Simulation summary

[r2SCAN+rVV10] R3m InGaZnO4(11-20) on Cmc21 Si2N2O(110): work of interfacial separation = 2.20 J m⁻², shortest film–substrate distance = 1.63 Å, interface dipole barrier = -1.36 eV
[r2SCAN+rVV10] orthorhombic Sr₂Sn (100) with a tetragonal CaMoO₄ (001) overlayer: work of interfacial separation = 0.77 J m⁻², shortest film–substrate distance = 2.47 Å, interface dipole barrier = 1.62 eV
[r2SCAN+rVV10] orthorhombic perovskite YScO₃ (100) with a rutile-type IrO₂ (100) overlayer (remark: this method failed a lab check: work of separation): work of interfacial separation = 3.01 J m⁻²
[r2SCAN+rVV10] Cmcm CaAg(001) on P4/nmm PrOI(001) (remark: this method failed a lab check: work of separation): work of interfacial separation = 0.30 J m⁻²
[r2SCAN+rVV10] rhombohedral NaInS₂ (101̄4) with a monoclinic ZnAs₂ (100) overlayer: work of interfacial separation = 0.38 J m⁻², shortest film–substrate distance = 2.53 Å, interface dipole barrier = 0.45 eV
[r2SCAN+rVV10] cubic PbS (100) with a tetragonal Hg₂GeSe₄ (001) overlayer: work of interfacial separation = 0.41 J m⁻², shortest film–substrate distance = 2.71 Å, interface dipole barrier = 0.32 eV
[r2SCAN+rVV10] cubic NbC (100) with a hexagonal Be (0001) overlayer: work of interfacial separation = 2.00 J m⁻², shortest film–substrate distance = 1.82 Å, ΔΦ (Be relative to NbC) = 1.79 eV
[r2SCAN+rVV10] Sc-ended aluminium diboride-structured ScB₂ (112̄1)–Mo (110) interface: work of separation (WoS) = 3.05 J m⁻², adhesion work (no more than twice the surface energy of the metal) = 3.05 J m⁻², Young's contact angle = 95 °, interlayer distance at the interface = 1.88 Å